With HSE12s, we obtain for tetragonal AuHf5Pt4 (#123) (lattice parameters set to Ti5Pt4Au values) a density of states within about 0.2 eV of the Fermi level of 0.579 states/eV per atom.
With r2SCAN+rVV10, we obtain for Ti3MoCo2Si3 (Amm2) (+2% biaxial strain in the (001) plane, other dimensions held) a density of states within about 0.2 eV of the Fermi level of 0.579 states/eV per atom.
With AM05, we obtain for orthorhombic CaLa3Te4 (#65) (lattice parameters set to SrLa3Te4 values) a density of states within about 0.2 eV of the Fermi level of 0.603 states/eV per atom.
With MS0, we obtain for SrPtGa2Sn (I4mm) (at 10 GPa) a density of states within about 0.2 eV of the Fermi level of 0.351 states/eV per atom.
With DFT-LDA, we obtain for epsilon-Fe2N-type CW2 (biaxial ε_∥ = +1%, (11-20) plane) a density of states within about 0.2 eV of the Fermi level of 0.595 states/eV per atom.
Calculations on rhombohedral CuLaPdZn (#160) (biaxial ε_∥ = -1.5%, (0001) plane) with r2SCAN meta-GGA yield a density of states within about 0.2 eV of the Fermi level of 0.587 states/eV per atom, a mean Fermi velocity of 5.164 10⁵ m/s, an energy relative to the unstrained cell of 3.699 meV/atom and a mean in-plane stress, positive in tension of -1.960 GPa.
Calculations on tetragonal CrN3NbTi (#107) with DFT (PBEsol) (remark: not the ground state) yield a density of states within about 0.2 eV of the Fermi level of 0.468 states/eV per atom, a spin polarisation near the Fermi level of 1.38 %, a largest spin moment on one atom of 2.140 μB, a magnetocrystalline anisotropy (positive for an easy axis) of 0.008 meV/atom, a magnetocrystalline anisotropy per volume (positive for an easy axis) of 0.143 MJ/m³ and an orbital moment of the most magnetic element of -0.031 μB.
Calculations on tetragonal ordered LaAs0.8Sb0.2 (#139) with LAK yield a density of states within about 0.2 eV of the Fermi level of 0.044 states/eV per atom.
With DFT (PBEsol), we obtain for trigonal CN3Ta3Ti (#156) a density of states within about 0.2 eV of the Fermi level of 0.407 states/eV per atom.
With HSE06 hybrid DFT, we obtain for hexagonal Al3Hf3NiPt2 (#189) (+2.4% uniaxial deformation along [0001]) a density of states within about 0.2 eV of the Fermi level of 0.284 states/eV per atom.
With DFT (PBEsol), we obtain for rhombohedral Al4PtRu3 (#166) a density of states within about 0.2 eV of the Fermi level of 0.409 states/eV per atom.
Calculations on Mn3Ga (Pmm2) with HSE06 hybrid DFT yield a density of states within about 0.2 eV of the Fermi level of 0.512 states/eV per atom, a spin polarisation near the Fermi level of -49.61 %, a shear modulus (Hill average) of 36.53 GPa, a Young's modulus (Hill average) of 90.34 GPa, a largest spin moment on one atom of 4.227 μB and an energy relative to the P63/mmc structure of 96.15 meV/atom. Experiment gives Mn3Ga (D0_22, I4/mmm) an ordered moment of 3.29 μB (for Mn, 2b site, total magnitude, tilted 21 deg from c-axis, neutron diffraction).
With GAM, we obtain for rhombohedral B2O6PtSi (#148) a density of states within about 0.2 eV of the Fermi level of 1.004 states/eV per atom.
With DFT-LDA, we obtain for InBi (Fm-3m) a density of states within about 0.2 eV of the Fermi level of 0.659 states/eV per atom and a mean Fermi velocity of 10.90 10⁵ m/s.
With r2SCAN meta-GGA, we obtain for Cu7Ge (Fm-3m) (remark: doubtful) a density of states within about 0.2 eV of the Fermi level of 0.267 states/eV per atom.
Calculations on Sc2TaC2 (C2/c) with DFT-LDA yield a density of states within about 0.2 eV of the Fermi level of 0.447 states/eV per atom.